First-principles data

Q: What does PBEsol give for MoCoAl10 (space group R-3, rhombohedral) (biaxially strained by +2.4% in the (0001) plane)?
A: The average DOS within approximately ±0.4 eV of the Fermi level is 0.469 states/eV per atom, the strain energy per atom is 9.085 meV atom⁻¹ and the mean biaxial stress (tension positive) is 3.899 GPa.